Computed values

Calculations on the 12 non-hydroxyl O atoms (those within 4 Å of the defect) at interstitial H (charge -1; as a hydroxyl; nearest metals Ga at 2.3 Å, Zn at 2.6 Å, Ga at 2.6 Å, In at 2.8 Å and Zn at 2.9 Å) in amorphous oxide with a metal composition of In:Ga:Zn = 1:4:1 with r2SCAN meta-GGA (remark: not checked against measurements; a learned potential made the glass; metals trap two of the electrons, and in HSE06 such forms are almost never as stable as charge +1; includes a lasting rearrangement of the glass; without the cell's charged background, about 0.2 eV higher per unit of positive charge) yield a mean initial-state O 1s binding-energy shift (relative to the same atoms without the defect) of -0.14 eV. With r2SCAN meta-GGA, we obtain for an ordered substitutional alloy with Sb occupying 1/8 of the P sites in InP (space group F-43m) (In8P7Sb (F-43m), uncharged cell, stretched in the [111] direction with all other strains free to relax) a shortest In-P distance (among the unstrained crystal's neighbours, at the highest stress) of 2.58 Å, a longest In-P distance (among the unstrained crystal's neighbours, at the highest stress) of 3.00 Å, a shortest In-Sb distance (among the unstrained crystal's neighbours, at the highest stress) of 2.78 Å and a longest In-Sb distance (among the unstrained crystal's neighbours, at the highest stress) of 2.97 Å.